{"compound": "HF2⁻ attack on a Si(OH)3-OSi(OSiH3)3 cluster representing SiO2 with Si–O bond rupture in aqueous medium", "system": "3 further explicit waters, etchant at 1 mol/L, associative path", "method": "PBE0-D3(BJ)/SMD//B3LYP-D4", "remark": "this method missed its lab check; in ωB97M-V/SMD it lies below a neighboring minimum, so is no barrier from that side", "ΔG of TS2 vs. separated reactants (H transfer, 25 °C) [kJ/mol]": 33.8}
{"compound": "an extra Ag atom in organosilicate glass (SiCOH) with two methyl groups to three Si", "system": "charge -1, Fermi level at mid-gap, mean over cells' lowest sites", "method": "DD-PBE0 on r2SCAN geometries", "remark": "not checked against measurements; the glass is a bond-switching model", "solution energy with a gas-phase Ag atom as reference [eV]": 2.46}